Simulation summary

tetragonal magnesium mercury sulfide MgHgS<sub>2</sub> (I-42d, #122), Br on the S site (Br<sub>S</sub>), 1 in 16 | hybrid DFT (HSE06) (remark: doubtful: it includes the strain energy of another functional's geometry) | ΔE<sub>sub</sub> 0.80 eV
tetragonal MgBeSi<sub>2</sub>P<sub>4</sub> (I-4, #82), Sb on the Si site (Sb<sub>Si</sub>) (site 2 of 2), 1 in 10 | DFT (PBEsol) | ΔE<sub>sub</sub> 1.82 eV
tetragonal Pd<sub>2</sub>Ni<sub>2</sub>GeSi (P4mm, #99), Co on the Ni site (Co<sub>Ni</sub>), 1 in 8 | MACE-MPA-0 (machine-learned potential) | ΔE<sub>sub</sub> 0.30 eV
monoclinic Y<sub>4</sub>SnPTe<sub>2</sub> (P2/m, #10), neutral Te vacancy (V<sub>Te</sub>) (site 1 of 2), 32-atom cell, from the pure elements | BEEF-vdW (remark: doubtful: it includes the strain energy of another functional's geometry) | E<sub>form</sub> 3.87 eV
(010)-oriented monoclinic AcCN<sub>2</sub>F surface (P2<sub>1</sub>/m, #11), 10.3 Å film | HISS | valence band maximum below the vacuum level 5.52 eV
rhombohedral barium nickel oxide Ba<sub>3</sub>NiO<sub>4</sub> (R-3c, #167), S on the O site (S<sub>O</sub>) (next to 6 Ba), 1 in 16 | DFT (r2SCAN) | ΔE<sub>sub</sub> 1.93 eV
orthorhombic barium strontium platinum telluride BaSrPt<sub>2</sub>Te<sub>2</sub> (Imm2, #44) | DFT (r2SCAN) | Voigt–Reuss–Hill shear modulus 26.29 GPa | E<sub>Hill</sub> 69.41 GPa | mixing energy relative to BaPtTe and SrPtTe in the P63/mmc structure 9.385 meV per atom | ν<sub>H</sub> 0.320 | longitudinal wave velocity of the polycrystalline aggregate 3.395 km s⁻¹ | S-wave velocity of the polycrystalline material 1.746 km s⁻¹
Hf2ZrSeTe5 (P3m1), Ta substituting for Hf (next to 6 Te), 1 in 8 | r2SCAN+D3(BJ) | density of states within about 0.4 eV of the Fermi energy 0.254 states/eV per atom
monoclinic Ru-Ir compound RuIr (Cm, #8), Pt on the Ru site (Pt<sub>Ru</sub>) (site 5 of 5), 1 in 15 | hybrid DFT (HSE06) | density of states within about 0.4 eV of the Fermi energy 0.762 states/eV per atom
tetragonal beryllium zinc telluride BeZnTe<sub>2</sub> (I-42d, #122) | DFT (r2SCAN) | ΔH<sub>f</sub> -0.51 eV atom⁻¹
(11-20)-oriented hcp elemental tin surface (P6<sub>3</sub>/mmc, #194), 11.8 Å film | DFT (PBEsol) (remark: doubtful) | density of states within about 0.2 eV of the Fermi energy 0.603 states/eV per atom
(001)-oriented orthorhombic dihafnium nitride surface (Pnnm, #58), 8.0 Å film | optB88-vdW | calculated bandgap 0.00 eV
LaIrSiN (P4/nmm) | DFT (LDA) | density of states within about 0.4 eV of the Fermi energy 0.334 states/eV per atom
tetragonal Hf-Cu-Zn compound Hf<sub>4</sub>CuZn (P4/mcc, #124), neutral Cu vacancy (V<sub>Cu</sub>), 24-atom cell, from the pure elements | hybrid DFT (HSE06) (remark: doubtful: it includes the strain energy of another functional's geometry) | E<sub>form</sub> 1.07 eV
trigonal Ir-Rh-Co compound Ir<sub>2</sub>RhCo<sub>3</sub> (P3m1, #156) | DFT (r2SCAN) | lowest Γ-point phonon frequency excluding acoustic modes (imaginary reported as negative) 72.33 cm^-1
(010)-oriented orthorhombic lead tin telluride PbSn<sub>2</sub>Te<sub>3</sub> surface (Immm, #71), 9.5 Å film | DFT (r2SCAN) | valence band maximum below the vacuum level 4.36 eV